First-principles data

transition state of the gas-phase ligand metathesis of MoCl4 with Zn(C2H5)2 yielding Mo(C2H5)Cl3 and Zn(C2H5)Cl, triplet pathway by ωB97X-D3(BJ) => length of the forming Zn–Cl bond 2.34 angstrom, Zn–Cl Mayer bond order (forming bond) 0.53
the asymmetric 26.5° grain boundary (7 -12 4)/(-13 -6 2) (Σ19) in fcc Rh by PBEsol + Landauer transport (remark: the same calculation in r2SCAN missed its lab check) => areal resistance 0.423 fΩ m², mean probability of electron backscattering into the (7 -12 4) grain for incidence from that grain 49.2 %, mean probability of electron backscattering into the (-13 -6 2) grain for incidence from that grain 50.0 %, Landauer conductance divided by cross-sectional area 1.172 ×10¹⁵ S/m²
amorphous HfO2 surface with an OH density of 6.7 nm⁻², reaction Hf(NMe2)4 → HfC8H24N4(H)* (in which the surface's O-H bond parts, with what it took from the surface in brackets; Hf(NMe2)4 = tetrakis(dimethylamido)hafnium) at a full inhibitor layer of pyrrole (bound by pyrrole + OH* → C4H4N* + H2O; 3.3 per nm²), less one molecule per cell,, 1.19 nm² slab cell, gas phase at 10 Pa by transition-state theory on ωB97M-V//r2SCAN+rVV10 (remark: not checked against measurements; a product has no bond to the surface, and might desorb; from a constrained structure, not a true saddle; one patch of a glass that a learned potential made; the product can fall back, so it assumes a further step that takes 1 s; with estimated vibrations) => base-10 logarithm of the per-site net rate in s⁻¹ at 150 °C, assuming no competing reactions -0.6, base-10 logarithm of the per-site net rate in s⁻¹ at 250 °C, assuming no competing reactions -4.2, base-10 logarithm of the per-site net rate in s⁻¹ at 350 °C, assuming no competing reactions -6.9
InGaZnO4 (P2/m), Hf on In's site next to a vacancy of In, Ga and Zn ordered in rows, charge -1, spin 1/2, on the In site with 6 O at a mean 2.19 Å and the In site with 6 O at a mean 2.19 Å, about C1 symmetry, nucleus: In with 6 O at 2.13 to 2.21 Å, 5.06 Å from the atom with the most spin by HSE (remark: the isotropic part lacks core polarization) => principal ¹¹⁵In hyperfine coupling constant of smallest magnitude -5.51 MHz, ¹¹⁵In A-tensor principal component (middle in magnitude) -6.21 MHz, largest-magnitude principal component of the indium-115 hyperfine interaction -6.40 MHz
wurtzite ZnO with Li on 4.17% of the cation sites and B on 4.17% of the cation sites, stress-free, one quasi-random Zn44Li2B2O48 cell by r2SCAN+rVV10 => mean qB(Zn) 1.29 e, mean qB(Li) 0.89 e, mean qB(B) 2.42 e, mean qB(O) -1.32 e
alpha-quartz SiO2 (P3221), Cr on Si's site, charge -2, spin 2, about C2 symmetry, nucleus: Cr with 4 O at 1.97 to 1.98 Å, part of the defect and with the most spin by HSE (remark: transition-metal guests' couplings missed their lab check; the orbital term is left out, and may be large) => A_iso(⁵³Cr) 21.6 MHz, ⁵³Cr dipolar hyperfine coupling A_dip (A∥ = A_iso + 2A_dip) -5.00 MHz
the gas-phase dissociation C3H8 → iPr + H, parent molecule: propane by r2SCAN-D4//ωB97X-D3(BJ) (remark: not checked against measurements) => bond dissociation energy (BDE) at 0 K 3.89 eV
non-crystalline In-Ga oxide of metal composition In:Ga = 1:5, O atom (bonded to 3 Ga; 3.32 Å from the defect) at interstitial H (charge +1; as a hydroxyl; nearest metals Ga at 2.4 Å, Ga at 2.5 Å, In at 2.5 Å, Ga at 2.8 Å and Ga at 2.9 Å) by r²SCAN (remark: not checked against measurements; a learned potential made the glass; without the cell's charged background, about 0.2 eV higher per unit of positive charge; with the core hole its sign may differ) => initial-state contribution to the O 1s binding energy shift from the average over O atoms in the defect-free film 0.28 eV, initial-state oxygen 1s core-electron binding energy minus that of the same atom without the defect 0.38 eV
polar orthorhombic (Pca21) ZrO2 with Ni on 6.25% of the cation sites and compensating vacancies on 3.12% of the O sites, σ = 0, Zr30Ni2O62 SQS (one configuration), lowest path found for P reversal of 32 f.u., no constraint on the path by r2SCAN+rVV10 => VTS per cation 33.72 Å³, calculated band gap (at the transition state) 2.0 eV
clean (110) facet of W, reaction HfCl4 → HfCl3* + Cl* at a full inhibitor layer of hexafluoroacetylacetone (enol) (bound by Hhfac → C5HO2F6* + ½ H2; 2.0 per nm²), less one molecule per cell,, supercell area of 1.48 nm² by r2SCAN+rVV10 => Bader partial charge on the reacting W atom in the transition-state structure 0.20 e, Bader partial charge on the reacting Hf atom in the transition-state structure 1.85 e, Bader partial charge on the reacting Cl atom in the transition-state structure -0.59 e
aqueous [Zn(C2H4O7P2)(H2O)3]²⁻, distorted trigonal bipyramidal, singlet, ligand bound by 2 phosphoryl O, protonated at alcohol O; ligand, in any protonation state: 1-hydroxyethane-1,1-diphosphonate by B3LYP-D4/C-PCM with no outer waters => shortest bond length from Zn to the ligand's phosphoryl O 1.993 Å, longest bond length from Zn to the ligand's phosphoryl O 1.998 Å, shortest Zn–O(water) distance 2.077 angstrom, d_max(Zn–OH2) 2.155 angstrom
HCl* formation via H* + PtCl* → HCl* + Pt* on silicon-terminated PtSi(011) (axis convention b < a < c) by optB88-vdW//rev-vdW-DF2 (remark: the same calculation in rev-vdW-DF2 missed its lab check; only an estimate, as no saddle converged) => barrier height from the separately adsorbed reactants 1.70 eV
Ru2B3 (P63/mmc), (10-10) single crystal, transport along [-12-10], fully diffuse surface scattering (p = 0) by r2SCAN + a Boltzmann size-effect model (remark: not checked against measurements; its bulk resistivity comes from a calculation that missed its lab check) => electrical resistivity as a 5 nm thin film at 295 K 12.3 uOhm cm, electrical resistivity as a 10 nm thin film at 295 K 8.82 uOhm cm, electrical resistivity as a 20 nm thin film at 295 K 6.81 uOhm cm
Ru(CH3C(CH2)CHC(CH2)CH2) on the Ru(10-15) surface by r2SCAN+rVV10//rev-vdW-DF2 (remark: the same calculation in rev-vdW-DF2 missed its lab check) => formation energy, ΔE_form, using solid Ru, CH4 gas and H2 gas as references 4.74 eV
MgNi2P (Pnma), r2SCAN-relaxed structure, c < b < a by PBEsol + Boltzmann transport with a constant mean free path (remark: the same calculation in r2SCAN missed its lab check; a component's sign depends on the scattering that is assumed; so anisotropic that a polycrystal's value can lie far from the mean) => ordinary RH at 295 K (H ∥ a, low-field limit, negative if electron-like) 1.69 ×10⁻¹⁰ m³/C, ordinary Hall effect (OHE) coefficient in a weak b-axis magnetic field at 295 K (negative for electrons) 1.83 ×10⁻¹⁰ m³/C, RH (ordinary, B → 0, B ∥ c, T = 295 K, negative if electron-like) -2.45 ×10⁻¹⁰ m³/C, directional mean of the ordinary Hall coefficient for ωcτ ≪ 1 at 295 K (RH < 0 for electrons) 0.358 ×10⁻¹⁰ m³/C
the reaction CHCHCHC* + O* → CCHCHC* + OH* on Ir(111) by r2SCAN+rVV10//rev-vdW-DF2 (remark: the same calculation in rev-vdW-DF2 missed its lab check) => barrier height from the separately adsorbed reactants 1.49 eV